Calculated properties

r2SCAN+rVV10 gives the Pd4S(001)/NiSi(001) interface a work of separation (WoS) of 4.27 J m⁻², a minimum interfacial distance of 2.27 angstrom and a work function difference (Pd4S minus NiSi) of 0.112 eV.
r2SCAN+rVV10 with HSE06 band edges gives ZnO(11-20)/InVO4(011) a hole barrier from ZnO into InVO4 of 1.13 eV and an electron barrier from InVO4 into ZnO of -1.00 eV.
r2SCAN+rVV10 predicts that the Hf2N2S(0001)/4H SiC(0001)A interface has a work of separation (WoS) of 4.51 J m⁻², a minimum interfacial distance of 1.75 angstrom and an interface dipole of 1.48 eV.
r2SCAN+rVV10 predicts that Fm-3m Pt(111) on P42/mnm TiO2(101), fit 2 has a minimum interfacial distance of 2.07 angstrom and an interface dipole of 0.495 eV.
r2SCAN+rVV10 with HSE06 band edges predicts that Al(110) on an InGaP2(100) [zincblende (110)] substrate, fit 4 (remark: this method failed a lab check: a barrier's change between two metals on one substrate) has an n-type SBH of 0.901 eV and a p-type SBH of 0.879 eV.
r2SCAN+rVV10 predicts that the Ta(110)/CuSe2(010) interface, fit 2 has a work of separation (WoS) of 3.74 J m⁻², a minimum interfacial distance of 2.54 angstrom and a work function difference (Ta minus CuSe2) of -0.224 eV.
r2SCAN+rVV10 predicts that the Pd2Si(0001)/Sr(0001) interface has a work of separation (WoS) of 2.09 J m⁻², a minimum interfacial distance of 2.88 angstrom and a work function difference (Pd2Si minus Sr) of 1.86 eV.
r2SCAN+rVV10 gives the YNiBi(100)/Cu2CdSiTe4(001) interface a work of separation (WoS) of 1.68 J m⁻², a minimum interfacial distance of 2.52 angstrom and an interface dipole of -0.413 eV.
HSE06+SOC predicts that In0.0625Al0.9375As0.625Sb0.375/InxGa1−xAs (x = 0.5), strained to InP (110) has an electron barrier from In0.0625Al0.9375As0.625Sb0.375 into In0.5Ga0.5As of -0.852 eV, a hole barrier from In0.0625Al0.9375As0.625Sb0.375 into In0.5Ga0.5As of -0.0799 eV, a calculated band gap of In0.0625Al0.9375As0.625Sb0.375 of 1.58 eV and a calculated band gap of In0.5Ga0.5As of 0.644 eV.
r2SCAN+rVV10 predicts that the V3Sn(110)/TiS3(001) interface has a minimum interfacial distance of 2.15 angstrom and an interface dipole of -1.06 eV.
r2SCAN+rVV10 with HSE06 band edges gives SrZn2As2(10-11)/SnSe(010) (Cmcm) a hole barrier from SrZn2As2 into SnSe of 0.227 eV and an electron barrier from SnSe into SrZn2As2 of 0.825 eV.
r2SCAN+rVV10 with HSE06 band edges gives Pnma ThSe2(001) on F-43m GaAs(111)B a hole barrier from ThSe2 into GaAs of -0.711 eV and an electron barrier from GaAs into ThSe2 of -0.966 eV.
r2SCAN+rVV10 with HSE06 band edges predicts that Ge2ON2(110)/SiGe(110) has a hole barrier from Ge2ON2 into SiGe of -2.67 eV and an electron barrier from SiGe into Ge2ON2 of 0.778 eV.
r2SCAN+rVV10 with HSE06 band edges gives K2PtCl6(111)/Ag2SiS3(10-1), fit 2 a hole barrier from K2PtCl6 into Ag2SiS3 of -1.37 eV and an electron barrier from Ag2SiS3 into K2PtCl6 of -0.956 eV.
r2SCAN+rVV10 predicts that the LaMg3(110)/InSe(0001) (P-6m2) interface, fit 2 (remark: this method failed a lab check: work of separation) has a work of separation (WoS) of 1.24 J m⁻².
r2SCAN+rVV10 gives the ErMg(100)/Cu2ZnGeS4(001) interface (remark: this method failed a lab check: work of separation) a work of separation (WoS) of 3.37 J m⁻².
r2SCAN+rVV10 with HSE06 band edges predicts that Rh(111) on a NaI(110) substrate, fit 4 (remark: this method failed a lab check: a barrier's change between two metals on one substrate) has an n-type SBH of 2.01 eV and a p-type SBH of 2.46 eV.
r2SCAN+rVV10 with HSE06 band edges gives I-43d Cu15Si4(100) on Pm-3m SrZrO3(100) (remark: this method failed a lab check: a barrier's change between two metals on one substrate) an n-type SBH of 1.15 eV and a p-type SBH of 3.70 eV.
r2SCAN+rVV10 with HSE06 band edges gives BAs(111)B/BiPO4(0001) a hole barrier from BAs into BiPO4 of 4.07 eV and an electron barrier from BiPO4 into BAs of 0.739 eV.
r2SCAN+rVV10 predicts that the cubic C(110)/Ag2SeO4(011) interface has a minimum interfacial distance of 1.44 angstrom and an interface dipole of 0.0315 eV.
r2SCAN+rVV10 gives the Ba2ZrO4(001)/Si(100) interface a minimum interfacial distance of 1.69 angstrom and an interface dipole of -3.75 eV.
r2SCAN+rVV10 predicts that I4/m Nb5Se4(110) on P4/nmm BaHCl(101) has a minimum interfacial distance of 1.93 angstrom and an interface dipole of 0.0812 eV.
a dielectric-dependent hybrid+SOC gives PbSnO3/BaxSr1−xHfO3 (x = 0.5), strained to Ba0.5Pb0.5SnO3 (001) a hole barrier from PbSnO3 into Ba0.5Sr0.5HfO3 of 0.809 eV, a calculated band gap of PbSnO3 of 3.04 eV and a calculated band gap of Ba0.5Sr0.5HfO3 of 5.97 eV.
r2SCAN+rVV10 with HSE06 band edges gives IrSi(010) on a NbBO4(100) substrate (remark: this method failed a lab check: a barrier's change between two metals on one substrate) an n-type SBH of 0.496 eV and a p-type SBH of 3.81 eV.